HSE06@PBE run on diamond cubic silicon in Fd3̄m, (001) face, 4.1 Å film, hydrogen-capped finished: electron affinity (EA) = 3.08 eV
DFT (PBE) run on CaGa₂P₂ in P6₃/mmc, neutral Ca vacancy, 30-atom cell, from the pure elements finished: energy of formation = 3.32 eV
DFT-LDA run on SnPbGe₂Se₄ in Pm, Cl incorporated on the Se sublattice (site 4 of 4), under +2.25% of biaxial strain in the (001) plane (on the ordered crystal's own axes), 25% Cl finished: calculated highest occupied to lowest unoccupied eigenvalue gap = 0.000 eV
DFT-LDA run on InPbTe2 in P4/mmm, (110) surface, 6.3 Å film finished: E_vac − EF = 4.49 eV